DFT results

Ag₂ScAl [Fm-3m, No. 225] (r2SCAN-optimized geometry) was studied in r²SCAN + Boltzmann transport with a constant mean free path (remark: this method missed its lab check), where its apparent carrier conc. n_Hall at 295 K (from magnitude of avg. RH) equals 2.22 ×10²² cm⁻³ and its Hall-effect mobility at 295 K per nm of carrier mean free path equals 1.99 cm² V⁻¹ s⁻¹.

Within HSE06 + Boltzmann transport with a constant mean free path, Y₃Ni₄B₄C₃ [I4/mmm, No. 139] (r2SCAN-optimized geometry) (remark: the same calculation in r2SCAN missed its lab check) is found to have an apparent carrier conc. n_Hall at 295 K (from magnitude of avg. RH) of 1.14 ×10²² cm⁻³ and a Hall-effect mobility at 295 K per nm of carrier mean free path of 2.61 cm² V⁻¹ s⁻¹.

Bi2Nb3S6 [P63/mcm] (r2SCAN structure) was studied in PBEsol + Boltzmann transport with a constant mean free path (remark: the same calculation in r2SCAN missed its lab check), where its apparent carrier conc. n_Hall at 295 K (from magnitude of avg. RH) equals 0.430 ×10²² cm⁻³ and its Hall-effect mobility at 295 K per nm of carrier mean free path equals 4.19 cm² V⁻¹ s⁻¹.

Within r²SCAN + Boltzmann transport with a constant mean free path, YNi₄P₂ [P4₂/mnm, No. 136] (r2SCAN-optimized geometry) (remark: this method missed its lab check) is found to have an apparent carrier conc. n_Hall at 295 K (from magnitude of avg. RH) of 1.93 ×10²² cm⁻³ and a Hall-effect mobility at 295 K per nm of carrier mean free path of 1.97 cm² V⁻¹ s⁻¹.

CaHg₃ [P6₃/mmc, No. 194] (r2SCAN-optimized geometry) was studied in r²SCAN + Boltzmann transport with a constant mean free path (remark: this method missed its lab check), where its apparent carrier conc. n_Hall at 295 K (from magnitude of avg. RH) equals 3.86 ×10²² cm⁻³ and its Hall-effect mobility at 295 K per nm of carrier mean free path equals 1.29 cm² V⁻¹ s⁻¹.

NaHg₂ [P6/mmm, No. 191] (r2SCAN-optimized geometry) was studied in PBEsol + Boltzmann transport with a constant mean free path (remark: the same calculation in r2SCAN missed its lab check; the lattice has imaginary phonons at 295 K in one or more functionals), where its apparent carrier conc. n_Hall at 295 K (from magnitude of avg. RH) equals 28.9 ×10²² cm⁻³ and its Hall-effect mobility at 295 K per nm of carrier mean free path equals 0.165 cm² V⁻¹ s⁻¹.

MoSi2-type Au₂Al [I4/mmm, No. 139] (r2SCAN-optimized geometry) was studied in HSE06 + Boltzmann transport with a constant mean free path (remark: the same calculation in r2SCAN missed its lab check; the lattice has imaginary phonons at 295 K in one or more functionals), where its apparent carrier conc. n_Hall at 295 K (from magnitude of avg. RH) equals 3.56 ×10²² cm⁻³ and its Hall-effect mobility at 295 K per nm of carrier mean free path equals 1.58 cm² V⁻¹ s⁻¹.

ScRe₂O₆ [P2₁/c, No. 14] (crystal structure from r²SCAN, cell edges b, c, a in order of increasing length) was studied in r²SCAN + Boltzmann transport with a constant mean free path (remark: this method missed its lab check; so anisotropic that a polycrystal's value can lie far from the mean), where its apparent carrier conc. n_Hall at 295 K (from magnitude of avg. RH) equals 1.41 ×10²² cm⁻³ and its Hall-effect mobility at 295 K per nm of carrier mean free path equals 1.63 cm² V⁻¹ s⁻¹.

Within PBEsol + Boltzmann transport with a constant mean free path, KCu₄Se₃ [P4/mmm, No. 123] (r2SCAN-optimized geometry) (remark: the same calculation in r2SCAN missed its lab check; so anisotropic that a polycrystal's value can lie far from the mean) is found to have an apparent carrier conc. n_Hall at 295 K (from magnitude of avg. RH) of 0.621 ×10²² cm⁻³ and a Hall-effect mobility at 295 K per nm of carrier mean free path of 3.11 cm² V⁻¹ s⁻¹.

MgRh₆As₄ [P-6m2, No. 187] (r2SCAN-optimized geometry) was studied in LAK + Boltzmann transport with a constant mean free path (remark: the same calculation in r2SCAN missed its lab check), where its apparent carrier conc. n_Hall at 295 K (from magnitude of avg. RH) equals 1.74 ×10²² cm⁻³ and its Hall-effect mobility at 295 K per nm of carrier mean free path equals 1.58 cm² V⁻¹ s⁻¹.

LuPt2Si [Pnma] (r2SCAN structure, axes c < b < a) was studied in r²SCAN + spin-orbit coupling + Boltzmann transport with a constant mean free path (remark: the same calculation in r2SCAN missed its lab check), where its apparent carrier conc. n_Hall at 295 K (from magnitude of avg. RH) equals 1.65 ×10²² cm⁻³ and its Hall-effect mobility at 295 K per nm of carrier mean free path equals 1.50 cm² V⁻¹ s⁻¹.

Within r²SCAN + spin-orbit coupling + Boltzmann transport with a constant mean free path, Sr3Hg2 [P4/mbm] (r2SCAN structure) (remark: the same calculation in r2SCAN missed its lab check; a lower, magnetic state may exist; the mean Hall coefficient's sign depends on the scattering that is assumed) is found to have an apparent carrier conc. n_Hall at 295 K (from magnitude of avg. RH) of 3.77 ×10²² cm⁻³ and a Hall-effect mobility at 295 K per nm of carrier mean free path of 0.499 cm² V⁻¹ s⁻¹.